DFT results

Calculations on the (10-11) surface of PdIr [R-3m] (7.1 Å thick) with r2SCAN+SOC yield a DOS within ~0.2 eV of E_F of 1.267 states/eV per atom.
With r2SCAN+D3(BJ), we obtain for VMo3Te8 [Pm] a cell parameter a of 6.358 Å, a b of 3.505 Å and a unit-cell parameter c of 13.44 Å.
With DFT-LDA, we obtain for the (111) surface of RuAg2 [Fm-3m] (14.4 Å thick) (remark: doubtful: it includes the strain energy of another functional's geometry) a surface formation energy of 1.1 J/m2.
With optB86b-vdW, we obtain for the (110) surface of LiIrGa2 [Fm-3m] (8.5 Å thick) a DOS within ~0.2 eV of E_F of 0.403 states/eV per atom.
With r²SCAN, we obtain for the (001) surface of Ti2C [Fd-3m] (4.3 Å film) (remark: doubtful: it includes the strain energy of another functional's geometry) a surface formation energy of 2.0 J/m2.
With DFT-LDA, we obtain for substitutional Br on the I site in a sheet of zinc diiodide (1 in every 24 substituted) an IP of 6.0 eV.
With WC, we obtain for a thin (10-10)-oriented layer of aluminium arsenide (with a thickness of about 14 Å) an EA of 3.9 eV.
Calculations on chromium oxide bromide [Pmmn] with r2SCAN+rVV10 yield a maximum site-projected spin moment of 2.927 μB.
With mBJ, we obtain for Li6VCl8 [Fm-3m] a maximum site-projected spin moment of 2.662 μB.
Calculations on a neutral N self-interstitial in β-trisilicon tetranitride (28-atom host supercell) with DFT-LDA yield a net spin magnetic moment per cell of 1 μB and a maximum site-projected spin moment of 0.367 μB.
Calculations on hafnium zirconate [Pc] with GGA-PBE yield a calculated widest gap in the density of states around E_F of 3.810 eV and a calculated E_LUMO − E_HOMO of 3.810 eV.
Calculations on substitutional Al on the Ge site in a sheet of Sb2Ge3O9 (1 in every 6 substituted) with r²SCAN yield a calculated widest gap in the density of states around E_F of 4.155 eV and a calculated E_LUMO − E_HOMO of 0.417 eV.
Calculations on the (001) surface of GaAl2 [Immm] (4.3 Å thick) with GGA-PBE yield a DOS within ~0.2 eV of E_F of 0.422 states/eV per atom.
Calculations on substitutional N on the O site (next to 3 Na and 1 Te) in Na2TeO [P31m] (11.1% N doping) with GGA-PBE yield a cell parameter a of 8.056 Å, a unit-cell parameter c of 5.201 Å, a mean dopant–neighbour distance over the 4 closest atoms of 2.215 Å and a ΔV_atom/V_atom of 1.040 %.
With HSE06@PBE, we obtain for the (010) surface of Ga3AlAs2P2 [Cm] (3.9 Å thick) an IP of 5.9 eV.
With SevenNet-0 (machine-learned potential), we obtain for the (110) surface of chalcopyrite zinc tin diphosphide (6.0 Å thick) a surface formation energy of 0.5 J/m2.
With GGA-PBEsol, we obtain for nickel orthotitanate [Fd-3m] a magnetization M of 0.6 μ_B/atom.
Calculations on the (010) surface of tantalum(V) oxide [Cmmm] (6.5 Å thick) with GGA-PBEsol yield an EA of 3.7 eV. In experiments on Ta2O5 (phase not stated), the electron affinity is 3.3 eV.
Calculations on the (11-20) surface of barium silicide [P6/mmm] (6.1 Å thick) with PET-OMAD-S (machine-learned potential) yield a surface formation energy of 0.5 J/m2.
Calculations on a two-dimensional structure of VAsBr [P3m1] (3 ML) with DFT-LDA (remark: doubtful) yield a WF of 4.1 eV.
With GGA-PBEsol, we obtain for substitutional N on the O site in quartz (silicon dioxide) [P3_221] (16.7% N doping) a calculated widest gap in the density of states around E_F of 4.065 eV and a calculated E_LUMO − E_HOMO of 0.535 eV. In experiments on undoped SiO2 (quartz, P3121), the band gap is 9.0 eV (approximate).
With rev-vdW-DF2, we obtain for neutral H in an interstitial position in AlB3N4 [Pm] (32-atom host supercell) a maximum atomic displacement in the host lattice of 0.143 Å.
With MACE-MPA-0 (machine-learned potential), we obtain for substitutional Co on the Pd site in PdCd3 [Pm-3m] (1 in every 8 substituted) a substitution energy of 1.9 eV.
Calculations on Sn substituting for In in CuPt-ordered InGaSb2 [R3m] (1 in 7) with PET-MAD-S 1.6 (machine-learned potential) yield a substitution energy of 0.5 eV.
Calculations on Au2Ag7Sn3 [Amm2] with GGA-PBE yield a DOS within ~0.4 eV of E_F of 0.284 states/eV per atom.
With GGA-PBEsol, we obtain for Hg substituting for Li (2-fold site) in Li3As [P6/mmm] (1 in 24) (remark: doubtful: it includes the strain energy of another functional's geometry) a substitution energy of 1.1 eV.
Calculations on FeCu3 [P4/mmm] with GGA-PBE yield a DOS within ~0.2 eV of E_F of 0.610 states/eV per atom, a mean carrier speed at the Fermi energy of 4.441 10⁵ m/s, a spin polarization around the Fermi energy of -50.69 % and a maximum site-projected spin moment of 2.657 μB.
Calculations on Ta2Co [I4/mcm] with GGA-PBE yield an enthalpy of formation of -0.2 eV atom⁻¹.
Calculations on the (001) surface of calcium molybdenum oxide [I4_1/a] (8.3 Å thick) with DFT-LDA yield a mean NN distance of 1.858 Å, a distance between the top and bottom atomic planes of the slab of 7.314 Å and a minimum interatomic distance of 1.742 Å.
With GGA-PBE, we obtain for SiGe3O8 [P3] a ρ of 2.939 g/cc, a mean NN distance of 1.698 Å, a cell parameter a of 5.172 Å, a unit-cell parameter c of 9.121 Å, an average distance d_avg from Si to the 4 nearest atoms of 1.631 Å and an average distance d_avg from Ge to the 4 nearest atoms of 1.755 Å.
With PET-MAD-S 1.6 (machine-learned potential), we obtain for a neutral Si vacancy in Si4GeC3 [P-43m] (32-atom cell, from the pure elements) a formation energy E_f of 1.8 eV.
Calculations on Ag2Sb2TeSe3 [I4/mmm] with SevenNet-l3i5 (machine-learned potential) (remark: doubtful: the cell and its end members may not have kept one structure) yield a mixing enthalpy with respect to P4/mmm AgSbTe2 and P4/mmm AgSbSe2 of -3.032 meV per atom.